First-principles data

Compound & Symmetry & Functional & Bulk modulus K [GPa] \\
\hline
Nb3Mn2FeC (niobium manganese iron carbide) & Fd-3m, no. 227 & r2SCAN & 177 \\
Ni2Th7N5 (nickel thorium nitride) & Cmmm, no. 65 & r2SCAN & 144 \\
TiSnO4 (titanium tin oxide) & Cmmm, no. 65 & r2SCAN & 221 \\
VPd2Cu & Pmmm & r2SCAN & 172 \\
Ag7Mg7Fe3AlO3F27 & P3, no. 143 & r²SCAN+U & 94 \\
ThVO4 (thorium vanadium oxide) & I4_1/amd, no. 141 & r2SCAN & 163 \\
LiZrNTe & P3m1 & r²SCAN+rVV10 & 82 \\
Ni7Fe10O24 (nickel iron oxide) & C2/m, no. 12 & r2SCAN & 188 \\
CaYTi2O6 (calcium yttrium titanium oxide) & P2_1, no. 4 & r²SCAN+U & 186 \\
intermetallic Co6RhPt & Fm-3m, no. 225 & r2SCAN & 211 \\
intermetallic MgNiPd2 & P4/mmm, no. 123 & r2SCAN & 138 \\
Ag2Cu3O6 (silver copper oxide) & P-1, no. 2 & r2SCAN & 86 \\